orthorhombic perovskite GeO3Zn, Sc incorporated on the Ge sublattice by r²SCAN, against HSE06's band edges => defect's acceptor level, above the valence-band top 0.71 eV, defect's deepest level, from the nearer band edge 0.71 eV
rhombohedral ordered In0.2Ga0.8Sb in R3m, rhombohedral, Zn incorporated on the In sublattice by a hydrogen-like model (on r²SCAN+rVV10's band mass) (remark: a hydrogen-like estimate) => defect's acceptor level, above the valence-band top 0.02 eV, defect's deepest level, from the nearer band edge 0.02 eV